Computed values

We ran PET-MAD-S 1.6 (machine-learned potential) on tetragonal La12In3Al (No. 123) (remark: without LO-TO splitting) and found that its highest zone-center phonon frequency is 194 cm⁻¹.

When hexagonal CsGeSb (No. 186) is calculated with PBEsol (remark: without LO-TO splitting), the highest zone-center phonon frequency is 207 cm⁻¹.